* ThCr2Si2-type LaCo2Si2 [I4/mmm]: DFT (r2SCAN) net moment 0.00 μB per atom
* ordered Ta0.5Nb0.5 [Cmmm]: r2SCAN+rVV10 net moment 0.00 μB per atom